When orthorhombic BAl3As4 (No. 38) (-1.5% biaxial strain in the (100) plane) is calculated with GLLB-SC, the calculated band gap is 0.85 eV.

We ran r²SCAN on tetragonal Ga4Ni (No. 139) and found that its density of states within about 0.2 eV of the Fermi level is 0.399 states/eV per atom.

When triclinic Ta4AgLuO12 (No. 2) is calculated with GGA-PBEsol, the volume is 13.4 Å³ per atom.

When a sheet of Sb2S3 is calculated with LDA, the electron affinity is 5.32 eV.

When trigonal ZnBaO2 (No. 152) (+0.75% biaxial strain in the (0001) plane) is calculated with GGA-PBE, the strain normal to the (0001) plane is -0.752 %.

When tetragonal TaLi2PO6 (No. 83) is calculated with GGA-PBE, the volume is 9.7 Å³ per atom.

We ran r2SCAN+rVV10 on tetragonal RuSnBa2O6 (No. 123) and found that its magnetic moment is 0.22 μB per atom.

When rhombohedral GaIn3O6 (No. 146) is calculated with GGA-PBEsol, the calculated band gap is 1.31 eV.

When orthorhombic VNbP2 (No. 44) (-1.5% biaxial strain in the (001) plane) is calculated with GGA-PBE, the lattice constant a is 3.196 Å, the lattice constant b is 3.238 Å, the lattice constant c is 11.21 Å, the density is 5.890 g/cm³, the mean distance to the nearest neighbour is 2.432 Å and the shortest distance from V to its first shell of neighbours is 2.401 Å.

We ran GGA-PBEsol on MgZnAl4O8 (F-43m) and found that its Poisson's ratio (Hill average) is 0.280, its longitudinal speed of sound in a polycrystal is 9.043 km/s, its transverse speed of sound in a polycrystal is 4.996 km/s and its elastic Debye temperature is 782.7 K.

When trigonal Zn5MgO6 (No. 156) (+2% biaxial strain in the (0001) plane) is calculated with PET-OMat-S+D3(BJ) (machine-learned potential), the volume is 12.3 Å³ per atom.

When trigonal PbCdSe2 (No. 156) (on the lattice of CdHgSe2) is calculated with GGA-PBEsol, the density of states within about 0.2 eV of the Fermi level is 0.027 states/eV per atom.

When orthorhombic HfSiCSn (No. 25) is calculated with MACE-MPA-0 (machine-learned potential) (remark: without LO-TO splitting), the highest zone-center phonon is 568 cm⁻¹.

When hexagonal SnIn (No. 194) is calculated with PBE+D3 (remark: doubtful), the density of states within about 0.2 eV of the Fermi level is 0.549 states/eV per atom and the mean Fermi velocity is 10.82 10⁵ m/s.

We ran PET-OMAD-S+D3(BJ) (machine-learned potential) on trigonal Cd2AsCl (No. 156) and found that its volume is 27.3 Å³ per atom.

When orthorhombic ZnCd2STe2 (No. 44) (-2% biaxial strain in the (001) plane) is calculated with Stillinger-Weber (force field), the energy relative to the unstrained cell is 4.788 meV/atom and the mean in-plane stress, positive in tension is -1.359 GPa.

When monoclinic TiMgO3 (No. 8) is calculated with AM05 (remark: doubtful), the electron effective mass is 2.98 electron masses.

When orthorhombic NbPb2ScO6 (No. 25) (+1.5% uniaxial strain along [010]) is calculated with GGA-PBEsol, the volume is 13.7 Å³ per atom.

We ran MACE-MPA-0 (machine-learned potential) on monoclinic AlGa5P6 (No. 8) (+4.5% biaxial strain in the (001) plane, other dimensions held) and found that its energy relative to the unstrained cell is 47.50 meV/atom and its mean in-plane stress, positive in tension is 7.273 GPa.

We ran SevenNet-0 (machine-learned potential) on trigonal NiPtAg2 (No. 156) and found that its volume is 15.6 Å³ per atom.

We ran LDA on monoclinic CdPTe3 (No. 12) (+1.2% biaxial strain in the (001) plane) and found that its calculated band gap is 0.20 eV.

When α-AgSbS2 (C2/c) (+0.75% uniaxial strain along [001]) is calculated with PBE0@PBE, the calculated smallest direct gap is 2.981 eV. As measured, unstrained AgSbS2 (miargyrite, C2/c) has a band gap of 1.7 eV.

When monoclinic Sn3HfO8 (No. 10) is calculated with GGA-PBE, the mean distance from the Sn site to its 6 nearest neighbours is 2.095 Å.

When CsKMgS2 (P-4m2) is calculated with GGA-PBEsol, the formation energy is -0.85 eV per atom.